formula	space group	system	functional	shortest interatomic distance from Cr in the bulk crystal (charge state 0) [Å]	Löwdin charge of Cr in the bulk, charge state 0 [e]	Hirshfeld magnetic moment of Cr in the bulk in charge state 0 [μ_B]	defect-induced volume change upon relaxation in the bulk, charge 0 [Å3]
SiC	P63mc	Cr on Si's site at the C core of the basal 90° Shockley partial, 4H polytype, Burgers vector 1/3⟨1-100⟩, line along ⟨11-20⟩, glide plane (0001), core structure: glide set, with the single-period reconstruction, one defect per 12.3 Å of line	r²SCAN	1.95	1.12	1.94	3.0